First-principles data

## MoSSe (No. 164), P-3m1 ordering, 10% unlike pairs
LAK results
remark: doubtful: it includes the strain energy of another functional's geometry
configurational energy relative to the ordered P-6m2 structure containing 30% unlike pairs: -2.413 meV/atom